DFT results

NbMoO4 (Cmmm) | r2SCAN+U shifted to the HSE06 gap | calculated blueshift of the absorption onset from the bandgap 0.95 eV | optical absorption edge at 10 μm⁻¹ (direct transitions only) 2.44 eV | direct absorption coefficient at 589 nm 1.8 per μm | η_max of an ideal 0.5 μm thick solar cell (direct transitions only) 10.4 %
PdSe₂S₄Cl₂ (P1̄, No. 2) | r2SCAN+rVV10 shifted to the HSE06 gap | calculated blueshift of the absorption onset from the bandgap 0.09 eV | optical absorption edge at 10 μm⁻¹ (direct transitions only) 3.16 eV | direct absorption coefficient at 589 nm 0.00 per μm | η_max of an ideal 0.5 μm thick solar cell (direct transitions only) 14.1 %
Rb₃Li₃As₂ (R3̄m, No. 166) | r2SCAN+rVV10 shifted to the HSE06 gap | calculated blueshift of the absorption onset from the bandgap 0.33 eV | optical absorption edge at 10 μm⁻¹ (direct transitions only) 2.52 eV | direct absorption coefficient at 589 nm 4.3 per μm | η_max of an ideal 0.5 μm thick solar cell (direct transitions only) 20.1 %
BaCa₂MgTe₄ (Cmcm, No. 63) | r2SCAN+rVV10 shifted to the HSE06 gap | calculated blueshift of the absorption onset from the bandgap 0.77 eV | optical absorption edge at 10 μm⁻¹ (direct transitions only) 3.61 eV | direct absorption coefficient at 589 nm 0.00 per μm | η_max of an ideal 0.5 μm thick solar cell (direct transitions only) 7.2 %
Li₅TcO₅ (C2/m, No. 12) | r2SCAN shifted to the HSE06 gap | calculated blueshift of the absorption onset from the bandgap 0.20 eV | optical absorption edge at 10 μm⁻¹ (direct transitions only) 2.01 eV | direct absorption coefficient at 589 nm 8.8 per μm | η_max of an ideal 0.5 μm thick solar cell (direct transitions only) 18.6 %
SrCaSn (Pnma, No. 62) | r2SCAN shifted to the HSE06 gap | calculated blueshift of the absorption onset from the bandgap 0.24 eV | optical absorption edge at 10 μm⁻¹ (direct transitions only) 1.55 eV | direct absorption coefficient at 589 nm 65 per μm | η_max of an ideal 0.5 μm thick solar cell (direct transitions only) 18.6 %
KLaTe₄ (P4/nbm, No. 125) | r2SCAN+rVV10 shifted to the HSE06 gap | calculated blueshift of the absorption onset from the bandgap 0.94 eV | optical absorption edge at 10 μm⁻¹ (direct transitions only) 2.13 eV | direct absorption coefficient at 589 nm 5.6 per μm | η_max of an ideal 0.5 μm thick solar cell (direct transitions only) 10.4 %
C₁₅H₈OCl₄ (P1, No. 1) | r2SCAN+rVV10 shifted to the HSE06 gap | calculated blueshift of the absorption onset from the bandgap 0.10 eV | optical absorption edge at 10 μm⁻¹ (direct transitions only) 3.09 eV | direct absorption coefficient at 589 nm 0.00 per μm | η_max of an ideal 0.5 μm thick solar cell (direct transitions only) 3.4 %
LiTaSeS (P6₃mc, No. 186) | r2SCAN shifted to the HSE06 gap | calculated blueshift of the absorption onset from the bandgap 0.93 eV | optical absorption edge at 10 μm⁻¹ (direct transitions only) 2.02 eV | η_max of an ideal 0.5 μm thick solar cell (direct transitions only) 10.1 %
NbVO₄ (I4₁/a, No. 88) | r2SCAN+U shifted to the HSE06 gap | calculated blueshift of the absorption onset from the bandgap 0.37 eV | optical absorption edge at 10 μm⁻¹ (direct transitions only) 3.51 eV | direct absorption coefficient at 589 nm 0.00 per μm | η_max of an ideal 0.5 μm thick solar cell (direct transitions only) 5.6 %
Li₃TiV₂O₆ (P1̄, No. 2) | r2SCAN+U shifted to the HSE06 gap | calculated blueshift of the absorption onset from the bandgap 0.10 eV | optical absorption edge at 10 μm⁻¹ (direct transitions only) 1.78 eV | η_max of an ideal 0.5 μm thick solar cell (direct transitions only) 27.1 %
Sr₄RuNbO₈ (Cmmm, No. 65) | r2SCAN shifted to the HSE06 gap | calculated blueshift of the absorption onset from the bandgap 0.45 eV | optical absorption edge at 10 μm⁻¹ (direct transitions only) 2.03 eV | direct absorption coefficient at 589 nm 1.0 per μm | η_max of an ideal 0.5 μm thick solar cell (direct transitions only) 8.0 %
C₁₀H₉Cl₄N₃Pt (P2₁/m, No. 11) | r2SCAN+rVV10 shifted to the HSE06 gap | calculated blueshift of the absorption onset from the bandgap 0.86 eV | optical absorption edge at 10 μm⁻¹ (direct transitions only) 3.43 eV | direct absorption coefficient at 589 nm 0.00 per μm | η_max of an ideal 0.5 μm thick solar cell (direct transitions only) 6.0 %
LiSr₂PuSe₄ (P2/m, No. 10) | r2SCAN+rVV10 shifted to the HSE06 gap | calculated blueshift of the absorption onset from the bandgap 0.30 eV | optical absorption edge at 10 μm⁻¹ (direct transitions only) 3.09 eV | direct absorption coefficient at 589 nm 0.16 per μm | η_max of an ideal 0.5 μm thick solar cell (direct transitions only) 16.5 %
BaSr₂AgCl₈ (P1̄, No. 2) | r2SCAN+rVV10 shifted to the HSE06 gap | calculated blueshift of the absorption onset from the bandgap 0.02 eV | optical absorption edge at 10 μm⁻¹ (direct transitions only) 2.33 eV | direct absorption coefficient at 589 nm 0.00 per μm | η_max of an ideal 0.5 μm thick solar cell (direct transitions only) 15.1 %
TlPb4Sb3O13 (R3m) | r2SCAN shifted to the HSE06 gap | calculated blueshift of the absorption onset from the bandgap 0.62 eV | optical absorption edge at 10 μm⁻¹ (direct transitions only) 3.79 eV | direct absorption coefficient at 589 nm 0.00 per μm | η_max of an ideal 0.5 μm thick solar cell (direct transitions only) 6.9 %
RbKFe₂S₄ (C2, No. 5) | r2SCAN+rVV10 shifted to the HSE06 gap | calculated blueshift of the absorption onset from the bandgap 0.18 eV | optical absorption edge at 10 μm⁻¹ (direct transitions only) 3.00 eV | direct absorption coefficient at 589 nm 0.00 per μm | η_max of an ideal 0.5 μm thick solar cell (direct transitions only) 9.1 %
CsSeO₂Cl (P2₁/m, No. 11) | r2SCAN shifted to the HSE06 gap | calculated blueshift of the absorption onset from the bandgap 0.03 eV | optical absorption edge at 10 μm⁻¹ (direct transitions only) 3.27 eV | direct absorption coefficient at 589 nm 0.00 per μm | η_max of an ideal 0.5 μm thick solar cell (direct transitions only) 2.5 %
SrMn6O11 (Cmc21) | r2SCAN+U shifted to the HSE06 gap | calculated blueshift of the absorption onset from the bandgap 0.03 eV | optical absorption edge at 10 μm⁻¹ (direct transitions only) 2.03 eV | direct absorption coefficient at 589 nm 19 per μm | η_max of an ideal 0.5 μm thick solar cell (direct transitions only) 28.9 %
Mn₆O₁₁F (P1, No. 1) | r2SCAN+U shifted to the HSE06 gap | calculated blueshift of the absorption onset from the bandgap 0.35 eV | optical absorption edge at 10 μm⁻¹ (direct transitions only) 1.98 eV | direct absorption coefficient at 589 nm 29 per μm | η_max of an ideal 0.5 μm thick solar cell (direct transitions only) 20.4 %
OsGa₂ (Fddd, No. 70) | r2SCAN shifted to the HSE06 gap | calculated blueshift of the absorption onset from the bandgap 0.29 eV | optical absorption edge at 10 μm⁻¹ (direct transitions only) 1.91 eV | direct absorption coefficient at 589 nm 30 per μm | η_max of an ideal 0.5 μm thick solar cell (direct transitions only) 23.4 %
K₄YNp₃S₈ (R3̄m, No. 166) | r2SCAN+rVV10 shifted to the HSE06 gap | calculated blueshift of the absorption onset from the bandgap 0.05 eV | optical absorption edge at 10 μm⁻¹ (direct transitions only) 1.97 eV | direct absorption coefficient at 589 nm 11 per μm | η_max of an ideal 0.5 μm thick solar cell (direct transitions only) 30.4 %
BaLaBi₂Se₆ (P2₁/c, No. 14) | r2SCAN+rVV10 shifted to the HSE06 gap | calculated blueshift of the absorption onset from the bandgap 0.62 eV | optical absorption edge at 10 μm⁻¹ (direct transitions only) 2.18 eV | direct absorption coefficient at 589 nm 6.4 per μm | η_max of an ideal 0.5 μm thick solar cell (direct transitions only) 14.9 %
C₁₀H₆Ag₂N₁₀O₆ (C2/c, No. 15) | r2SCAN+rVV10 shifted to the HSE06 gap | calculated blueshift of the absorption onset from the bandgap 0.09 eV | optical absorption edge at 10 μm⁻¹ (direct transitions only) 3.15 eV | direct absorption coefficient at 589 nm 2.3 per μm | η_max of an ideal 0.5 μm thick solar cell (direct transitions only) 21.0 %
K₂Ni₃S₄ (Fddd, No. 70) | r2SCAN shifted to the HSE06 gap | calculated blueshift of the absorption onset from the bandgap 0.36 eV | optical absorption edge at 10 μm⁻¹ (direct transitions only) 2.84 eV | direct absorption coefficient at 589 nm 0.00 per μm | η_max of an ideal 0.5 μm thick solar cell (direct transitions only) 9.9 %
SrCa₇Mn₆Al₂O₂₀ (P1, No. 1) | r2SCAN+U shifted to the HSE06 gap | calculated blueshift of the absorption onset from the bandgap 0.45 eV | optical absorption edge at 10 μm⁻¹ (direct transitions only) 3.13 eV | direct absorption coefficient at 589 nm 0.00 per μm | η_max of an ideal 0.5 μm thick solar cell (direct transitions only) 11.8 %
K3Cr11S18 (C2/m) | r2SCAN shifted to the HSE06 gap | calculated blueshift of the absorption onset from the bandgap 0.35 eV | optical absorption edge at 10 μm⁻¹ (direct transitions only) 2.59 eV | direct absorption coefficient at 589 nm 0.00 per μm | η_max of an ideal 0.5 μm thick solar cell (direct transitions only) 11.8 %
Rb₂TcI₄Br₂ (C2/m, No. 12) | r2SCAN+rVV10 shifted to the HSE06 gap | calculated blueshift of the absorption onset from the bandgap 0.33 eV | optical absorption edge at 10 μm⁻¹ (direct transitions only) 2.39 eV | direct absorption coefficient at 589 nm 0.043 per μm | η_max of an ideal 0.5 μm thick solar cell (direct transitions only) 15.1 %
Na3Tl3VCl8 (R-3m) | r2SCAN+U+rVV10 shifted to the HSE06 gap | calculated blueshift of the absorption onset from the bandgap 2.22 eV | optical absorption edge at 10 μm⁻¹ (direct transitions only) 4.86 eV | direct absorption coefficient at 589 nm 0.00 per μm | η_max of an ideal 0.5 μm thick solar cell (direct transitions only) 2.0 %
CsPbI₂Cl (P4/mmm, No. 123) | r2SCAN+rVV10 shifted to the HSE06 gap | calculated blueshift of the absorption onset from the bandgap 0.04 eV | optical absorption edge at 10 μm⁻¹ (direct transitions only) 2.68 eV | direct absorption coefficient at 589 nm 2.8 per μm | η_max of an ideal 0.5 μm thick solar cell (direct transitions only) 23.7 %
Pu₂NBr₃ (C2/m, No. 12) | r2SCAN+rVV10 shifted to the HSE06 gap | calculated blueshift of the absorption onset from the bandgap 0.26 eV | optical absorption edge at 10 μm⁻¹ (direct transitions only) 1.87 eV | direct absorption coefficient at 589 nm 15 per μm | η_max of an ideal 0.5 μm thick solar cell (direct transitions only) 22.5 %
calcium niobium oxynitride (P2₁/c, No. 14) | r2SCAN shifted to the HSE06 gap | calculated blueshift of the absorption onset from the bandgap 0.12 eV | optical absorption edge at 10 μm⁻¹ (direct transitions only) 2.47 eV | direct absorption coefficient at 589 nm 3.6 per μm | η_max of an ideal 0.5 μm thick solar cell (direct transitions only) 23.2 %